Calculated properties

At the the Bethe-Salpeter equation for an X-ray absorption spectrum (on r²SCAN's bands) level, K8Hf4(O2)F22 in P-1 (element: O) shows a σ_abs at the first O K-edge XAS peak (BSE) of 6.01 Mb.
At the the Bethe-Salpeter equation for an X-ray absorption spectrum (on r²SCAN's bands) level, Cl2O in Imm2 shows a σ_abs at the first O K-edge XAS peak (BSE) of 4.26 Mb.